Simulation summary

Formula	Symmetry	Case	Method	Remark	Result
AlH(N(CH3)2) adsorbed on Al/Rh-terminated RhAl(110)	-	-	r²SCAN+rVV10//rev-vdW-DF2	the same calculation in rev-vdW-DF2 missed its lab check	E_f (vs. Al(s), CH4(g), NH3(g), H2(g)) -0.45 eV
the reaction SiI3N(C(CH3)(NCH3))(CH3)* → SiI2N(C(CH3)(NCH3))(CH3)* + I* on Si-terminated IrSi(011) (axes b < a < c)	-	-	r²SCAN+rVV10//rev-vdW-DF2	the same calculation in rev-vdW-DF2 missed its lab check	saddle-point energy with respect to the gaseous reactant -1.70 eV
Pd2As	Cmc21	r2SCAN structure, axes a < c < b	PBEsol + Boltzmann transport with a constant mean free path	the same calculation in r2SCAN missed its lab check	n_H(295 K) from the magnitude of the mean Hall coefficient 3.20 ×10²² cm⁻³; Hall mobility at 295 K divided by the mean free path in nm 0.775 cm² V⁻¹ s⁻¹
low-density amorphous InGaZnO4 (5.53 g/cm³)	-	Ga atom (bonded to 4 O; to 5 O without the defect; 2.46 Å from the defect) at an O vacancy holding one H (charge +1; as H on metal; the missing O was bonded to 3 Ga and 1 Zn; nearest metals Ga at 2.1 Å, Zn at 2.2 Å, Ga at 2.4 Å, Ga at 2.5 Å and Ga at 3.1 Å)	DFT-r2SCAN	such values missed their lab check; a learned potential made the glass; the structure isn't a minimum in HSE06	C_Q(⁷¹Ga) 12.4 MHz; asymmetry parameter of the nuclear quadrupole interaction 0.40
bare TiN(100)	-	reaction MoOCl4 → MoOCl3* + Cl* at a full inhibitor layer of pyridine (bound by pyridine → C5H4N* + ½ H2; 4.5 per nm²), 1.78 nm² cell, gas at 10 Pa	transition-state theory on r²SCAN+rVV10	not checked against measurements; a product has no bond to the surface, and might desorb; each molecule is taken to wait as the bound ion; its electronic state is in doubt; with estimated vibrations	log10 of the reverse rate constant in s⁻¹ at 400 °C 7.3
gaseous [Mo(OH)4]2	-	-	r²SCAN-D4//PBE0-D3(BJ)	a ground state's spin is unsure	energy of the broken-symmetry singlet relative to the quintet -0.9 kJ/mol
adsorbed SiI3N(C(CH3)(NCH(CH3)2))(CH(CH3)2) on NiSi(111) (Ni/Si termination)	-	-	detailed balance with unit sticking on optB88-vdW//rev-vdW-DF2	the same calculation in rev-vdW-DF2 missed its lab check on binding energies; a lower, chelated state may have been missed	log₁₀ of the desorption rate coefficient in s⁻¹ at 200 °C 10.9; log₁₀ of the desorption rate coefficient in s⁻¹ at 300 °C 12.4; log₁₀ of the desorption rate coefficient in s⁻¹ at 400 °C 13.5
the reaction Al(N(CH3)2)2* + TiCpCl3* → Al(N(CH3)2)2Cl* + TiCpCl2* on Al-terminated γ-TiAl(110)	-	-	harmonic transition-state theory on r²SCAN+rVV10//rev-vdW-DF2	the same calculation in rev-vdW-DF2 missed its lab check on barriers; the energy of spin polarization is rev-vdW-DF2's; close to its periodic image, so may depend on the cell's size; may be too high, as its change with spin is borrowed; a lower minimum lies just before the saddle; the slab's lower magnetic state isn't used	log10 of the forward rate constant in s⁻¹ at 200 °C, per site at unit coverages 13.0; log10 of the forward rate constant in s⁻¹ at 300 °C, per site at unit coverages 13.1; log10 of the forward rate constant in s⁻¹ at 400 °C, per site at unit coverages 13.1
Al + As system (two neutral atoms in free space)	-	energies in the center-of-mass system, collision at zero impact parameter, lowest state found	scalar-relativistic LDA	not checked against measurements	minimum interatomic separation R_min in a collision at 1000 eV 0.473 angstrom; minimum interatomic separation R_min in a collision at 3000 eV 0.3136 angstrom
ferroelectric lithium niobate	No. 161	Ce dopant on a Li site (CeLi)	DD-RSH-CAM	less sure for a partly filled d or f shell; not checked against measurements	(+3/+2) charge transition level above the VBM 3.75 eV; (+3/+2) charge transition level below the CBM 2.54 eV; (+2/+1) charge transition level above the VBM 5.11 eV; (+2/+1) charge transition level below the CBM 1.19 eV
a-HfO2 (6.7 OH/nm²)	-	reaction [C4H10O3P]H* + Ru(EtCp)2 → [C4H10O3P]Ru(EtCp)* + EtCpH (Ru(EtCp)2 = bis(ethylcyclopentadienyl)ruthenium) at a full inhibitor layer of butylphosphonic acid (bound by BuPO3H2 + OH* → PC4H10O3* + H2O; 3.3 per nm²), 1.19 nm² surface unit cell, gas-phase pressure of 10 Pa	transition-state theory on r²SCAN+rVV10	not checked against measurements; from a constrained structure, not a true saddle; one patch of a glass that a learned potential made; with estimated vibrations	Arrhenius activation energy of the reaction from the adsorbed state at 250 °C 2.72 eV; log10 of the attempt frequency for reaction from the adsorbed state in s⁻¹ at 250 °C 12.5; log k (base 10, k in s⁻¹) for the surface reaction from the adsorbed state at 250 °C -13.7; log10 of the reverse rate constant in s⁻¹ at 250 °C 3.0; log10 of the reactive sticking coefficient at 250 °C -25.4
bare Ge(001)-2×1 surface	-	reaction SiHCl3(g) → SiHCl2* + Cl* (dissociative adsorption; the two halves go to the two atoms of one dimer) at whichever two nearby dimer atoms give the lowest path (bare Ge and bare Ge), surface supercell of 2.56 nm²	RPBE//r²SCAN+rVV10	not checked against measurements	precursor-state adsorption energy before reaction (negative = bound) 0.25 eV; reaction energy with the separated reactants as the zero of energy, to the product -0.65 eV